Task: estimate the r²SCAN+rVV10 result for glassy 26.6La₂O₃-17.3Sc₂O₃-33.1TiO₂-23ZrO₂ (mol%) (remark: a learned potential made the glass; this method failed its lab check; its conductivities tend to be low).
Answer: Allen-Feldman thermal conductivity (600 K) 0.998 W/(m K)

Q: What does r²SCAN+rVV10 give for glassy 67.5HfO₂-32.5Ta₂O₅ (mol%) (remark: a learned potential made the glass; this method failed its lab check; its conductivities tend to be low)?
A: The Allen-Feldman thermal conductivity (100 K) is 0.377 W/(m K), the Allen-Feldman thermal conductivity (150 K) is 0.515 W/(m K), the Allen-Feldman thermal conductivity (200 K) is 0.621 W/(m K), the Allen-Feldman thermal conductivity (250 K) is 0.701 W/(m K), the Allen-Feldman thermal conductivity (400 K) is 0.837 W/(m K) and the Allen-Feldman thermal conductivity (500 K) is 0.882 W/(m K).

Task: estimate the r²SCAN+rVV10 result for amorphous Ge22As14Se53Te11 (remark: a learned potential made the glass; this method failed its lab check; its conductivities tend to be low).
Answer: Allen-Feldman thermal conductivity (100 K) 0.125 W/(m K), Allen-Feldman thermal conductivity (150 K) 0.133 W/(m K), Allen-Feldman thermal conductivity (200 K) 0.136 W/(m K), Allen-Feldman thermal conductivity (250 K) 0.138 W/(m K), Allen-Feldman thermal conductivity (400 K) 0.140 W/(m K) and Allen-Feldman thermal conductivity (500 K) 0.141 W/(m K)

Task: estimate the r²SCAN+rVV10 result for glassy Si₀.₆₈Al₀.₃₂O₀.₇₅₄N₀.₇₂₄ (remark: a learned potential made the glass; this method failed its lab check; its conductivities tend to be low).
Answer: Allen-Feldman thermal conductivity (600 K) 1.55 W/(m K)

Task: estimate the r²SCAN+rVV10 result for glassy 45.7La₂O₃-45HfO₂-9.3Al₂O₃ (mol%) (remark: a learned potential made the glass; this method failed its lab check; its conductivities tend to be low).
Answer: Allen-Feldman thermal conductivity (100 K) 0.400 W/(m K), Allen-Feldman thermal conductivity (150 K) 0.537 W/(m K), Allen-Feldman thermal conductivity (200 K) 0.632 W/(m K), Allen-Feldman thermal conductivity (250 K) 0.696 W/(m K), Allen-Feldman thermal conductivity (400 K) 0.791 W/(m K) and Allen-Feldman thermal conductivity (500 K) 0.819 W/(m K)

Q: What does r²SCAN+rVV10 give for amorphous As44Se56 (remark: a learned potential made the glass; this method failed its lab check; its conductivities tend to be low)?
A: The Allen-Feldman thermal conductivity (100 K) is 0.137 W/(m K), the Allen-Feldman thermal conductivity (150 K) is 0.147 W/(m K), the Allen-Feldman thermal conductivity (200 K) is 0.151 W/(m K), the Allen-Feldman thermal conductivity (250 K) is 0.153 W/(m K), the Allen-Feldman thermal conductivity (400 K) is 0.156 W/(m K) and the Allen-Feldman thermal conductivity (500 K) is 0.156 W/(m K).

Q: What does r²SCAN+rVV10 give for glassy 74HfO₂-26GeO₂ (mol%) (remark: a learned potential made the glass; this method failed its lab check; its conductivities tend to be low)?
A: The Allen-Feldman thermal conductivity (600 K) is 0.908 W/(m K).

Task: estimate the r²SCAN+rVV10 result for glassy B₅₁H₂₈N₂₁ (ρ = 2.017 g/cm³) (remark: a learned potential made the glass; this method failed its lab check; its conductivities tend to be low).
Answer: Allen-Feldman thermal conductivity (600 K) 1.56 W/(m K)

Q: What does r²SCAN+rVV10 give for amorphous Ge31Sb31Se38 (remark: a learned potential made the glass; this method failed its lab check; its conductivities tend to be low)?
A: The Allen-Feldman thermal conductivity (100 K) is 0.151 W/(m K), the Allen-Feldman thermal conductivity (150 K) is 0.159 W/(m K), the Allen-Feldman thermal conductivity (200 K) is 0.162 W/(m K), the Allen-Feldman thermal conductivity (250 K) is 0.164 W/(m K), the Allen-Feldman thermal conductivity (400 K) is 0.165 W/(m K) and the Allen-Feldman thermal conductivity (500 K) is 0.166 W/(m K).

Task: estimate the r²SCAN+rVV10 result for an amorphous solid of 12.2% Y2O3, 22.0% Al2O3, 65.8% SiO2 by moles (remark: a learned potential made the glass; this method failed its lab check; its conductivities tend to be low).
Answer: Allen-Feldman thermal conductivity (600 K) 1.05 W/(m K)

Q: What does r²SCAN+rVV10 give for amorphous aluminum silicon oxynitride (Si/(Al+Si) = 0.44, N/(N+O) = 0.05) (remark: a learned potential made the glass; this method failed its lab check; its conductivities tend to be low)?
A: The Allen-Feldman thermal conductivity (100 K) is 0.482 W/(m K), the Allen-Feldman thermal conductivity (150 K) is 0.722 W/(m K), the Allen-Feldman thermal conductivity (200 K) is 0.899 W/(m K), the Allen-Feldman thermal conductivity (250 K) is 1.03 W/(m K), the Allen-Feldman thermal conductivity (400 K) is 1.26 W/(m K) and the Allen-Feldman thermal conductivity (500 K) is 1.33 W/(m K).

Task: estimate the r²SCAN+rVV10 result for amorphous Ge38Si27Te35 (remark: a learned potential made the glass; this method failed its lab check; its conductivities tend to be low).
Answer: Allen-Feldman thermal conductivity (100 K) 0.154 W/(m K), Allen-Feldman thermal conductivity (150 K) 0.166 W/(m K), Allen-Feldman thermal conductivity (200 K) 0.171 W/(m K), Allen-Feldman thermal conductivity (250 K) 0.173 W/(m K), Allen-Feldman thermal conductivity (400 K) 0.177 W/(m K) and Allen-Feldman thermal conductivity (500 K) 0.177 W/(m K)

Q: What does r²SCAN+rVV10 give for glassy 50.4In₂O₃-33.1ZnO-7.1Ga₂O₃-9.4SnO₂ (mol%) (remark: a learned potential made the glass; this method failed its lab check; its conductivities tend to be low)?
A: The Allen-Feldman thermal conductivity (600 K) is 0.915 W/(m K).

Task: estimate the r²SCAN+rVV10 result for glassy Sb₃₆Se₆₄ (remark: a learned potential made the glass; this method failed its lab check; its conductivities tend to be low).
Answer: Allen-Feldman thermal conductivity (100 K) 0.150 W/(m K), Allen-Feldman thermal conductivity (150 K) 0.159 W/(m K), Allen-Feldman thermal conductivity (200 K) 0.163 W/(m K), Allen-Feldman thermal conductivity (250 K) 0.165 W/(m K), Allen-Feldman thermal conductivity (400 K) 0.167 W/(m K) and Allen-Feldman thermal conductivity (500 K) 0.168 W/(m K)

Task: estimate the r²SCAN+rVV10 result for glassy Ge₄₇S₃₀Te₂₃ (remark: a learned potential made the glass; this method failed its lab check; its conductivities tend to be low).
Answer: Allen-Feldman thermal conductivity (100 K) 0.166 W/(m K), Allen-Feldman thermal conductivity (150 K) 0.179 W/(m K), Allen-Feldman thermal conductivity (200 K) 0.184 W/(m K), Allen-Feldman thermal conductivity (250 K) 0.187 W/(m K), Allen-Feldman thermal conductivity (400 K) 0.190 W/(m K) and Allen-Feldman thermal conductivity (500 K) 0.191 W/(m K)

Q: What does r²SCAN+rVV10 give for glassy Si₀.₉₁Zr₀.₀₉O₀.₈N₀.₈ (remark: a learned potential made the glass; this method failed its lab check; its conductivities tend to be low)?
A: The Allen-Feldman thermal conductivity (600 K) is 1.27 W/(m K).